compound; case; method; remark; log10 of the zero-point-corrected reverse rate per second (at 125 °C); log10 of the zero-point-corrected reverse rate per second (at 400 °C)
near-interface regular Al–O bond, a-Al2O3 on a-InGaZn4O7; 0.9 Å into the amorphous Al2O3 from interface 1, total charge 0, reaction: Al-O + H2 → Al-H + H-O; r2SCAN + transition-state theory with a kT/h prefactor; "one path at one site in one model; not checked against measurements"; 9.0; 10.8
near-interface Si dangling bond with three C neighbours in SiO2 on the polar 4H-SiC surfaces; 0.8 Å into the 4H-SiC from interface 1, the Si face, (0001), of 4H-SiC against SiO2, total charge 0, reaction: Si• + HCl → Si-Cl + H; r2SCAN+rVV10 + transition-state theory with a kT/h prefactor; "one path at one site in one model; the released atom ends up bonded, not free; not checked against measurements"; -15.4; -3.6
silicon dangling bond with two O back-bonds and one Si back-bond near the SiO2/Si(110) interface; 1.4 Å into the amorphous SiO2 from interface 1, total charge 0, reaction: Si• + H2O → Si-OH + H; LC-ωPBE + transition-state theory with a kT/h prefactor; "one path at one site in one model; the released atom ends up bonded, not free; an end point may not be fully relaxed; more than one step, with one saddle converged; not checked against measurements"; -0.8; 5.0
Si_2O≡Si dangling bond near the interface in Si(001)/SiO2/HfO2; 0.6 Å into the Si from interface 1, the upper (001) face of Si against SiO2, total charge 0, reaction: Si-H + H2O → Si-OH + H2; r2SCAN+rVV10 + transition-state theory with a kT/h prefactor; "one path at one site in one model; the products have a lower arrangement; not checked against measurements"; -6.3; 1.8
oxygen vacancy near the a-HfO2/a-InGaZn4O7 interface; 2.7 Å into the amorphous InGaZn4O7 from interface 1, total charge +1, reaction: H in the O vacancy → the vacancy + H on a nearby anion; HISS + transition-state theory with a kT/h prefactor; "one path at one site in one model; not checked against measurements"; 0.7; 5.9
N dangling bond (backed by two Si) near the interface of Si4O5N2 on Si(001); 4.6 Å into the amorphous Si4O5N2 from interface 2, total charge 0, reaction: N-H + H′2 → N-H′ + HH′; HSE06 + transition-state theory with a kT/h prefactor; "one path at one site in one model; not checked against measurements"; -25.8; -9.7
host-network oxygen near the interface of a-InGaZnO4 covered by a-HfO2; 4.0 Å into the amorphous InGaZnO4 from interface 1, total charge +1, reaction: O-H → H on another O, sought towards the channel's middle; HSE06 + transition-state theory with a kT/h prefactor; "one path at one site in one model; an end point may not be fully relaxed; may include a change elsewhere in the stack; not checked against measurements"; 8.6; 10.6
host-network oxygen near the interface of a-InGaZnO4 covered by a-Al2O3; 3.1 Å into the amorphous Al2O3 from interface 2, total charge +1, reaction: O-H → H on another O, sought towards the channel's middle; HISS + transition-state theory with a kT/h prefactor; "one path at one site in one model; may include a change elsewhere in the stack; the products have a lower arrangement; not checked against measurements"; 9.7; 11.3
Si_3≡Si• defect near the interface of SiO2 on Si-strained Si0.75Ge0.25(001); 0.8 Å into the Si0.75Ge0.25 from interface 2, total charge -1, reaction: Si-H + H in a bond of the channel → bare Si + H2; HSE06 + transition-state theory with a kT/h prefactor; "one path at one site in one model; the bonds that change differ from those named; the products have a lower arrangement; this method missed its lab check"; 7.8; 10.1
oxygen vacancy near the a-HfO2/a-In2O3 interface; 0.5 Å into the amorphous In2O3 from interface 2, total charge +1, reaction: H in the O vacancy → the vacancy + H on a nearby anion; HISS + transition-state theory with a kT/h prefactor; "one path at one site in one model; an end point may not be fully relaxed; may include a change elsewhere in the stack; the products have a lower arrangement; not checked against measurements"; 5.7; 8.9
Si dangling bond (back-bonded to two Ge and one Si) near the HfO2/SiO2/Si0.75Ge0.25(001) interface with Si0.75Ge0.25 strained to Si; 0.6 Å into the Si0.75Ge0.25 from interface 4, the lower (001) face of Si0.75Ge0.25 against SiO2, total charge +1, reaction: Si-H → bare Si + H in a nearby bond; r2SCAN + transition-state theory with a kT/h prefactor; "one path at one site in one model; the same calculation in HSE06 missed its lab check"; 4.7; 8.3
oxygen vacancy near the a-SiO2/a-InGaZnO4 interface; 6.3 Å into the amorphous InGaZnO4 from interface 2, total charge 0, reaction: the O vacancy + H2 → 2 H on its cations; RPBE + transition-state theory with a kT/h prefactor; "one path at one site in one model; the products have a lower arrangement; not checked against measurements"; 8.6; 10.6